Calculated properties

[r2SCAN ΔSCF on r2SCAN+rVV10 geometries] amorphous SiO2 with 4.1 OH per nm², C atom (bonded to 3 H and Al; C-Al 2.01 Å) of intact adsorbed AlMe3, coverage 0.69 per nm² (remark: its lab check passed, but had no case like this; one small patch, and a learned potential made the glass; the surface is metastable, as it has a lower form; at best metastable, as a reacted form is lower): C 1s XPS peak position on a binding-energy scale zeroed at the adsorbate-free surface's vacuum level and calibrated with one measured line = 288.65 eV
[r2SCAN ΔSCF on r2SCAN+rVV10 geometries] pristine monoclinic HfO₂(1̄11), C atom (in C4H12NSi; bonded to 3 H and Si; one of 2 alike) of reacted SiMe2(NMe2)2 (split into C4H12NSi (on Hf and O) and C2H6N (on Hf)), coverage = 0.76/nm2 (remark: its lab check passed, but had no case like this; other products may be lower): C 1s XPS peak position on a binding-energy scale zeroed at the adsorbate-free surface's vacuum level and calibrated with one measured line = 289.90 eV